Ni2Co2GeSi3 in Pm, neutral missing Si atom (next to 4 Co, 2 Ni and 2 Si), 32-atom simulation cell by DFT-PBEsol => density of states within about 0.4 eV of the Fermi level 0.461 states/eV per atom
Co2Fe3CrY2C2 in Fmmm by DFT-PBEsol => density of states within about 0.4 eV of the Fermi level 0.967 states/eV per atom, spin polarisation near the Fermi level -22.78 %, shear modulus (Hill average) 86.75 GPa, Young's modulus (Hill average) 222.6 GPa, highest zone-centre vibration of the computed cell 630.2 cm⁻¹, largest spin moment on one atom 1.582 μB
Zr2S in P-3m1 by DFT (r2SCAN) => lattice constant a 3.528 Å, lattice constant c 5.656 Å, density 5.841 g/cm³, mean distance to the nearest neighbour 2.586 Å, mean distance from Zr to its 3 nearest neighbours 2.586 Å
Pt4CaSi2 in P42/mnm, Hf replacing Ca, sublattice concentration 1/4 by r²SCAN-L => substitution energy 0.99 eV
BaTi4O6 in P4/mmm, Bi substituting for Ti (4-fold site), 1 in 12 by DFT (r2SCAN) => lattice constant c 8.246 Å, mean distance from the doped site to its 4 nearest neighbours 2.375 Å, change in volume per atom 3.601 %
FeMgRb2H6 in P-3m1, neutral Fe interstitial, 60-atom simulation cell by DFT (r2SCAN) => net spin moment of the cell 4 μB, largest spin moment on one atom 2.489 μB
IrPTe in Pbca, As replacing P, sublattice concentration 1/8 by DFT (r2SCAN) => lattice constant a 6.088 Å, lattice constant b 6.112 Å, lattice constant c 12.33 Å, mean distance from the doped site to its 4 nearest neighbours 2.498 Å, change in volume per atom 0.882 %
SnCu3 in Pm-3m, (111) slab, t_film = 4.4 Å by r²SCAN+SOC => density of states within about 0.2 eV of the Fermi level 0.536 states/eV per atom